First-principles data

r²SCAN+rVV10 predicts that the band of the Hf-S stretch of SH bonded to Hf (mixed with the torsion of SH bonded to Hf; one mode per cell) at the reacting site after the step O-HfBr3* + H2S → O-HfBr2(SH)* + HBr (earlier: HfBr4 binds at O-H and loses Br as HBr) on Q³ α-cristobalite SiO$_{2}$(101) surface (4.9 SiOH nm⁻²) (1.6 nm² supercell) (remark: such values missed their lab check in r2SCAN+rVV10; the product may have lower forms; less sure, as it couples to atoms that were held) has a harmonic vibrational frequency of 338 1/cm and a harmonic freq. (deuterated, H → D) of 328 1/cm.
DFT-r2SCAN gives $\mathrm{Cd_{Si}}$ in silicon carbodiimide nitride [Aea2] (remark: this charge state isn't settled) a d$_{min}$(Cd–N), q = -4 of 2.13 Å and a Cd displacement from the ideal lattice site, charge state -4 of 0.50 Å.
r²SCAN on HSE06 geometries gives $\mathrm{O_{N}}$–$\mathrm{N_{B}}$ in h-boron nitride (at the measured lattice, charge 0, spin 1/2, about Cs symmetry, nucleus: B with 3 N at 1.46 to 1.48 Å, 2.49 Å from the atom with the most spin, mean of 2 alike) a boron-11 quadrupole coupling constant (QCC) of 3.43 MHz and a Voronoi spin population of the atom of 0.040 electrons.
DFT-r2SCAN gives C on O's site with added H near the interface of amorphous Al2O3 on bixbyite In2O3(001) (6.2 Å into the bixbyite In2O3 from interface 1) (remark: one site in one model; includes a wider rearrangement of the stack; not checked against measurements) a binding energy (positive if bound) relative to interstitial H 7.3 Å into the bixbyite In2O3 (Fermi level at the CBM of bixbyite In2O3) of 0.37 eV.
r²SCAN+rVV10 gives the reaction SiH2Cl2(g) → SiH2Cl* + Cl* (dissociative adsorption; SiH2Cl goes to the P atom and Cl to the Ge atom) at the two atoms of one dimer (bare Ge and bare P) on hydrogen-passivated (2×1) reconstruction of the germanium (001) surface, outside the reaction site (surface cell area 2.56 nm²) a zero-point vibrational energy (ZPVE) correction to the barrier height, measured from the adsorbed state of -0.01 eV, a zero-point correction to E$_{TS}$, with the separated reactants as the zero of energy of 0.01 eV, a ΔE$_{ZPE}$ of adsorption, prior to reaction of 0.02 eV and a zero-point vibrational energy (ZPVE) correction to the reaction energy of the product relative to the separated reactants of 0.01 eV.
DD-RSH-CAM gives F on Se's site in Zn4SeS3 [P-43m] (an ordered alloy) a d$_{min}$(F–Zn), q = +1 of 2.02 Å, a F displacement from the ideal lattice site, charge state +1 of 0.38 Å, a d$_{min}$(F–Zn), q = -1 of 1.92 Å and a F displacement from the ideal lattice site, charge state -1 of 1.16 Å.
DFT-PBEsol predicts that indium(III) arsenide [F-43m] (under isotropic tensile stress) has a σ$_{hyd}$ (tensile, mean linear strain 0.8%) of 1.25 GPa, a σ$_{hyd}$ (tensile, mean linear strain 2%) of 2.87 GPa, a σ$_{hyd}$ (tensile, mean linear strain 4%) of 4.94 GPa, a σ$_{hyd}$ (tensile, mean linear strain 6%) of 6.39 GPa, a σ$_{hyd}$ (tensile, mean linear strain 8%) of 7.37 GPa and a σ$_{hyd}$ (tensile, mean linear strain 10%) of 7.96 GPa.
LC-ωPBE-D3(BJ)/SMD//B3LYP-D4 with no outer waters gives the aqueous conversion of [In(C3H4N2)3(H2O)3]³⁺ (octahedral, singlet, ligand bound by 3 ring N, protonated at ring N ×3) to [In(C3H4N2)3(H2O)4]³⁺ (pentagonal bipyramidal, singlet, ligand bound by 3 ring N, protonated at ring N ×3) (balanced by liquid water; ligand, in any protonation state: imidazole) (remark: not checked against measurements) a Gibbs energy change under standard-state conditions at 25 °C of 26.7 kJ/mol.
r²SCAN-D4//ωB97X-D3(BJ) gives the gas-phase dissociation As(NH2)(OtBu)2 → As(OtBu)2 + NH2 (remark: not checked against measurements) a D_0 of 2.90 eV.
DFT-r2SCAN predicts that $\mathrm{Si_{C}}$–$\mathrm{P_{C}}$ in 4H-silicon carbide (4H polytype, charge +1, Cs symmetry, local vibrational mode: the highest of 3, in a phonon gap) (remark: its lab check passed, but had no case like this) has a ²⁸Si→³⁰Si isotope shift of the harmonic frequency for the defect's Si atom of -10.8 1/cm.
rev-vdW-DF2 gives the band of the Hf-P stretch of P bonded to Hf and three In (mixed with the symmetric Hf-Cl stretch of Cl bonded to Hf and In; motion of the slab's own bonds; one mode per cell) at the reacting site after the step HfCl4 → HfCl3* + Cl* on bare InP(110) (1.5 nm² supercell) (remark: the product may have lower forms) a harmonic vibrational frequency of 355 1/cm.
r²SCAN with semicore states predicts that an O atom (bonded to 2 Ga and 2 Zn at 1.91 to 2.25 Å) in a-In–Ga–Zn–O with cation ratio In:Ga:Zn = 2:1:2 (quenched, defect-free, sample ID 6) (remark: such values missed their lab check; a learned potential made the glass; the sign means little, as η is near 1) has a C_Q (e²qQ/h) of ¹⁷O of 3.14 MHz.
HSE06 (relaxed in HSE06) predicts that the N_O defect in a-Ga-Zn-O (Ga/Zn = 1/1) (O site, d(O–Ga) = 1.85, 1.89 Å and d(O–Zn) = 2.12, 2.25 Å in the defect-free cell, E$_{F}$ = E$_{CBM}$, chemical potentials from ½N$_{2}$ and ½O$_{2}$) (remark: a learned potential made the glass; not checked against measurements, and a related check on crystals missed; one site in one model) has an E$_{form}$, charge state +1 of 6.55 eV, an E$_{form}$, charge state 0 of 4.70 eV and an E$_{form}$, charge state -1 of 3.40 eV.
HSE06 (relaxed in HSE06) + transition-state theory with r²SCAN prefactors gives interstitial O in non-crystalline In-Zn oxide of metal ratio In:Zn = 2:1 (per-site values, averaged) (remark: a learned potential made the glass; not checked against measurements; it may sooner change its charge at most sites; a lower hop is often missed) a decimal logarithm of the per-second rate at which the extra oxide ion moves on over the lowest barrier, charge -2, at 100 °C of 0.2, a decimal logarithm of the per-second rate at which the extra oxide ion moves on over the lowest barrier, charge -2, at 250 °C of 3.9 and a decimal logarithm of the per-second rate at which the extra oxide ion moves on over the lowest barrier, charge -2, at 400 °C of 5.9.
TASK gives interstitial O near the interface of SiO2 on Si0.75Ge0.25(001) strained to Si (1.8 Å into the Si0.75Ge0.25 from interface 1, bonded to 2 Si at charge 0, bonded to 2 Si at charge -2) (remark: one site in one model; one charge is only metastable; its rebonding leaves an atom further out short of a bond; its depth differs with its charge; the same calculation in HSE06 missed its lab check) a Fermi level position above the Si$_{0.75}$Ge$_{0.25}$ VBM where the stable charge state changes between -1 and -2 of 0.95 eV.
DFT-PBEsol gives cubic rocksalt (B1) AlN with beryllium and zirconium substituting 8.33% and 8.33% of the cations, respectively (0 GPa, Al$_{40}$Be$_{4}$Zr$_{4}$N$_{48}$ quasirandom supercell, single configuration) (remark: the same calculation in r2SCAN+rVV10 missed its lab check) an energy relative to the wurtzite-type (B4) structure of 184.5 meV per formula unit.
r²SCAN on HSE06 geometries gives Al on Si's site next to Te on Si's site in diamond cubic Si [Fd-3m] (charge 0, spin 1/2, about C3v symmetry, nucleus: Si with 4 Si at 2.36 Å, 4.26 Å from the atom with the most spin, mean of 3 alike) (remark: the cell is far too small for this state; rough, as it's sensitive to the k-mesh; the isotropic part lacks core polarization) a ²⁹Si Fermi contact term of -13.2 MHz and an axial component b of the ²⁹Si hyperfine tensor (A∥ = a + 2b) of 0.10 MHz.
transition-state theory on r²SCAN+rVV10 predicts that the etch step *OH + *OH → *O + H2O(g) (H2O forming from OH and a neighbouring OH; once the site has reacted with 2 HF) on bare amorphous Al2O3 (at a site with one O that starts bonded to H at 0.97, Al at 1.86 and Al at 1.87 Å, whose 0.97 Å bond breaks, 1.11 nm² cell) (remark: not checked against measurements; one patch of a glass that a learned potential made; the initial surface may have a lower form; the products lie above the transition state) has a log10(k/s⁻¹) for barrier crossing at 25 °C of -12.7, a log10(k/s⁻¹) for barrier crossing at 250 °C of -1.6 and a log10(k/s⁻¹) for barrier crossing at 600 °C of 4.3.
DFT-r2SCAN predicts that $\mathrm{Y_{Zr}}$ in ordered Hf$_{0.5}$Zr$_{0.5}$O$_{2}$ [Pc] (net magnetization 1 μB (q = 0), 0 μB (q = -1)) (remark: the same atoms are lower as another defect; the host itself traps this carrier about as well; this method missed its lab check) has an E(0/−1) - E$_{VBM}$ of 0.03 eV and an E$_{CBM}$ - E(0/−1) of 4.44 eV.
PBEsol on r²SCAN geometries gives an Sn atom occupying an Mo site in amorphous MoN (mean across local environments, one per site) (remark: not checked against measurements; a learned potential made the glass; other atoms move most in some hops; sites were chosen for an easy hop of the host's atom) an E$_{m}$ (hop into adjacent Mo vacancy) of 0.61 eV.
DD-RSH-CAM gives $\mathrm{Be_{Ti}}$ in cubic STO a d$_{min}$(Be–O), q = +2 of 1.59 Å, a Be displacement from the ideal lattice site, charge state +2 of 0.81 Å, a d$_{min}$(Be–O), q = +1 of 1.60 Å, a Be displacement from the ideal lattice site, charge state +1 of 0.76 Å, a d$_{min}$(Be–O), q = -2 of 1.58 Å and a Be displacement from the ideal lattice site, charge state -2 of 0.84 Å.
transition-state theory on RPBE gives an isolated Rh adatom at the A-type step (square microfacet) of Ni(111) (remark: the same calculation in r2SCAN+rVV10 missed its lab check on barriers) a hop frequency per pathway for crossing the descending step at 25 °C of 4.1 s⁻¹, a hop frequency per pathway for crossing the descending step at 100 °C of 930 s⁻¹, a hop frequency per pathway for crossing the descending step at 250 °C of 450000 s⁻¹ and a hop frequency per pathway for crossing the descending step at 400 °C of 1.4e+07 s⁻¹.
transition-state theory on RPBE//r²SCAN+rVV10 gives the reaction CH3* + H* → CH4(g) (recombinative desorption) at facing atoms of two dimer rows (Ge-CH3 and Ge-H) on otherwise clean Ge(001)-2×1 (2.56 nm² cell) (remark: r2SCAN+rVV10 missed its lab check on barriers) a log10 of the rate constant in s⁻¹ at 300 °C of -3.4, a log10 of the rate constant in s⁻¹ at 400 °C of -1.0 and a log10 of the rate constant in s⁻¹ at 500 °C of 0.8.
PBEsol ΔSCF on r²SCAN+rVV10 geometries gives an Al atom (bonded to O and 2 C) of intact adsorbed AlMe2(OiPr) on bare (111)-oriented aluminum surface (surface coverage 0.91 nm⁻²) (remark: not checked against measurements) a core-level Al 2p3/2 binding-energy shift (relative to Al bonded to O and 2 C in gaseous AlMe2(OiPr), after adding the adsorbate-free surface's work function) of -2.35 eV.
rev-vdW-DF2 predicts that CH$_{3}$OH* → CH$_{3}$O* + H* on Cp-precovered Rh(211) (1.7 Cp/nm²) (1.78 nm² surface supercell) (remark: this method missed its lab check on clean surfaces' barriers; the search may have missed a lower arrangement of the layer) has a forward activation barrier from the adsorbed reactant of 0.56 eV and a reverse reaction barrier with respect to separately adsorbed products of 1.17 eV.
harmonic transition-state theory on rev-vdW-DF2 gives the reaction Ni(EtCp)* + H* → Ni* + EtCpH* on Al-terminated NiAl(100) (EtCpH: 1-ethylcyclopentadiene) (remark: this method missed its lab check on barriers; the saddle is only one stage's, and another may be higher; DFT didn't follow the whole path; the saddle is mainly another motion than the bond's breaking) a log10 of the forward rate constant in s⁻¹ at 200 °C, per site at unit coverages of -8.3, a log10 of the forward rate constant in s⁻¹ at 300 °C, per site at unit coverages of -4.9, a log10 of the forward rate constant in s⁻¹ at 400 °C, per site at unit coverages of -2.6 and a log10 k$_{b}$ (s⁻¹ per site, unit coverages) at 300 °C of -1.2.
harmonic transition-state theory on optB88-vdW//rev-vdW-DF2 predicts that SiH$_{2}$I$_{2}$* → SiH$_{2}$I* + I* on Br-precovered, Si-terminated TaSi$_{2}$(10-12) (7.9 Br/nm²) (1.53 nm² surface supercell) (remark: the same calculation in rev-vdW-DF2 missed its lab check on clean surfaces' barriers; the surface itself rearranges; an adsorbed state may be short-lived; it may split as it lands; the layer has a lower arrangement that the search missed; the layer rearranges into a higher form than its reference, and a lower one may exist; may include a further rebuilding of the surface; only an estimate, as no saddle converged) has a base-10 logarithm of the forward reaction rate constant in s⁻¹ at 200 °C of -15.4, a base-10 logarithm of the forward reaction rate constant in s⁻¹ at 300 °C of -10.6 and a base-10 logarithm of the forward reaction rate constant in s⁻¹ at 400 °C of -7.3.
DFT-r2SCAN predicts that an In atom (bonded to 5 O; to 6 O without the defect; 2.91 Å from the defect) at an O vacancy (charge 0; the missing O was bonded to 4 In; nearest metals In at 1.7 Å, In at 2.0 Å, In at 2.5 Å, In at 2.9 Å and Zn at 3.7 Å) in a-In–Ga–Zn–O with cation ratio In:Ga:Zn = 10:1:1 (remark: not checked against measurements; a learned potential made the glass; with the core hole its sign may differ) has an initial-state In 1s binding energy relative to the average for indium in the defect-free film of 0.24 eV and an initial-state In 1s core-level binding energy shift relative to the same atom in the defect-free structure of -0.16 eV.
transition-state theory with Eckart tunneling on ωB97M-V//ωB97X-D3(BJ) gives the gas-phase formation of Al(CH$_{3}$)$_{2}$Br and CH$_{4}$ from Al(CH$_{3}$)$_{3}$ and HBr by protonolysis (remark: this method missed its lab check on rates; overstated, as the saddle lies below the reactants) a log10(k$_{∞}$/cm³ molecule⁻¹ s⁻¹) at 100 °C of -13.4, a log10(k$_{∞}$/cm³ molecule⁻¹ s⁻¹) at 200 °C of -13.3, a log10(k$_{∞}$/cm³ molecule⁻¹ s⁻¹) at 300 °C of -13.2 and a log10(k$_{∞}$/cm³ molecule⁻¹ s⁻¹) at 400 °C of -13.0.
DFT-HSE06 predicts that H interstitial in amorphous In-Ga-Mg-O (In:Ga:Mg = 1:1:1) (averaged over sites, E$_{F}$ = CBM, ½H$_{2}$ reference) (remark: a learned potential made the glass; not checked against measurements; some of its traps are shallow in r2SCAN, and may ionise in a larger cell) has an E$_{form}$, charge state -1 of 0.32 eV.
HSE06 on r²SCAN geometries predicts that an O atom (bonded to 1 Ga and 3 Zn; 3.32 Å from the defect) at an O vacancy (charge +2; the missing O was bonded to 1 Ga and 2 Zn; nearest metals Zn at 2.0 Å, Zn at 2.7 Å, Ga at 2.7 Å, Zn at 2.8 Å and Zn at 3.0 Å) in amorphous ternary oxide containing gallium and zinc in a mole ratio of 1 to 5 (remark: such values missed their lab check; a learned potential made the glass; includes a lasting rearrangement of the glass) has a C_Q (e²qQ/h) of ¹⁷O of 3.41 MHz.
r²SCAN+rVV10 predicts that one H2 molecule in non-crystalline LaAlO$_{3}$ (at one cell's bottleneck, in a ring of 1 Al, 3 La and 4 O atoms, centred 1.83 Å from the nearest atom of the undisturbed glass, closest contact H to O 1.89 Å) (remark: not checked against measurements; a learned potential made the glass; for the intact gas, which may also react with the glass; a lower path may be missing) has an E$_{TS}$ − E$_{gas}$ for permeation (TS: highest point of the easiest path through the glass, gas: free-gas reference state) of 1.36 eV and a ZPE correction to the permeation barrier of 0.19 eV.